First-principles data

Q: What does rev-vdW-DF2 give for the reaction Ir(MeCp)(chd)* + H* → Ir(chd)* + MeCpH* on Ir(211) precovered with 5.5 H per nm² (1.82 nm² cell, MeCpH: 1-methylcyclopentadiene, chd: 1,3-cyclohexadiene) (remark: the barrier may be too low, as DFT didn't follow the whole path; a lower path may have been missed)?
A: The Ir-C distance in the transition state (breaking bond) is 2.46 Å, the C-H distance in the transition state (forming bond) is 1.51 Å, the magnitude of the transition state's imaginary frequency (rigid slab) is 818 cm-1, the net Bader charge on the adsorbate in the transition state is -0.07 e and the zero-point correction to the forward barrier is -0.02 eV.